First-principles data

At the HSE level, P21/c HfO2 co-doped with 3.12% Gd on the cation sublattice and 1.56% F on the anion sublattice (relaxed lattice parameters and positions (zero stress), one Hf31GdO63F SQS, no configurational averaging) (remark: not checked against measurements; 4f levels left out) shows a calculated energy band gap (counting any defect levels) of 5.75 eV.
According to transition-state theory on r2SCAN+rVV10, the reaction O-H* + Hf(NMe2)4 → O-Hf(NMe2)3* + HNMe2 (Hf(NMe2)4 = tetrakis(dimethylamido)hafnium) at a full inhibitor layer of chlorotrimethylsilane (bound by SiMe3Cl + H* → SiC3H9* + HCl; 2.5 per nm²) on amorphous HfO2 with 6.7×10¹⁴ OH/cm² (1.19 nm² slab cell, gas phase at 10 Pa) (remark: not checked against measurements; a surface atom is drawn up, over an unknown barrier; from a constrained structure, not a true saddle; one patch of a glass that a learned potential made; the true top may be higher; with estimated vibrations) has a log10(net TOF / s⁻¹) at 150 °C, without competing reactions of -15.3, a log10(net TOF / s⁻¹) at 250 °C, without competing reactions of -13.4 and a log10(net TOF / s⁻¹) at 350 °C, without competing reactions of -12.1.
At the r²SCAN level, a freestanding (110) thin film (t = 0.61 nm) of NiAl (space group #221) (slab of 3 atomic layers, ordered H adlayer (8.6 atoms/nm²) on the top surface, 300 K, transport along [1-10]) (remark: not checked against measurements) shows a Sharvin conductance per unit width of 5.54 G₀/nm, an area-specific ballistic conductance G_bal/A of 0.707 ×10¹⁵ S/m², a ballistic G/A as a fraction of the bulk value of 0.688, a σ/σ_bulk (same constant τ) of 0.541 and a fraction of the adsorbate-free film's ballistic conductance along the same lattice direction of 0.830.
At the r²SCAN level, an O atom (bonded to 2 In, 1 Ga and 1 Zn at 1.95 to 2.37 Å) in amorphous InGaZnO4 quenched at 3 K/ps (undefected host, quenched structure no. 1) (remark: such values missed their lab check; a learned potential made the glass) shows a ¹⁷O QCC (C_Q) of 1.50 MHz and an EFG asymmetry parameter η of 0.74.
At the HSE06 ΔSCF on r2SCAN geometries level, the N–Zn complex (N_Si–Zn_Si) in diamond cubic Si (charge -1, atom: Si with 3 Si at 2.32 to 2.36 Å and 1 Zn at 2.34 Å, 2.3 Å from the defect) (remark: such values missed their lab check; one k-point can split like atoms by about 0.3 eV; the frozen core may make Si's shifts 10 to 20% too large) shows a binding-energy shift of the Si 2p photoemission peak from its position in the defect-free material of -0.99 eV.
According to r2SCAN+rVV10//rev-vdW-DF2, dissociation of adsorbed cyclo[CCHCHCHCH] into cyclo[CCCHCHCH]* and H* on Ru(10-11) (remark: not checked against measurements) has a reaction energy at infinite separation of the adsorbed species of -0.15 eV.
At the rev-vdW-DF2 level, splitting of chemisorbed Al(C2H5)2Br into adsorbed Al(C2H5)2 and a bromine adatom on Al-terminated Al3Ta(110) shows a length of the breaking Al-Br bond in the transition state of 5.37 angstrom, a TS imaginary mode frequency with a frozen slab (absolute value) of 13 cm⁻¹, a Q_ads^TS (Bader, net) of -1.07 e and a zero-point energy correction to the forward activation energy of -0.01 eV.
At the r2SCAN-D4//ωB97X-D3(BJ) level, the gas-phase dissociation MoOS → MoO + S (remark: not checked against measurements) shows a ΔE_diss(0 K) of 4.92 eV.